Simulation summary

- Ir(111) with adsorbed N2O and no other surface species or termination layer, intact molecule, surface coverage 0.98 nm^-2: rev-vdW-DF2 (remark: at best metastable, as a reacted form is lower in r2SCAN+rVV10) d_min(N_ads-Ir_surf) 1.99 Å